DFT results

According to HSE06+D3, AsS (space group C2/c, monoclinic) (under an applied pressure of 3 GPa) has a maximum distance from S to its first-shell neighbors of 2.227 Å and a ΔV/V of -18.59 %.

According to DFT-r2SCAN, TaAuS3 (space group Cmcm, orthorhombic) (under an applied pressure of 8 GPa) has a maximum distance from S to its first-shell neighbors of 2.705 Å and a ΔV/V of -6.707 %.